We ran r²SCAN on Cu<sub>3</sub>In<sub>2</sub>O<sub>6</sub>Sc (C2/m) and found that its computed E<sub>g</sub>^dir is 1.794 eV.
When Al<sub>2</sub>InN<sub>4</sub>Y (P-42m) is calculated with PW91, the computed E<sub>g</sub>^dir is 1.777 eV.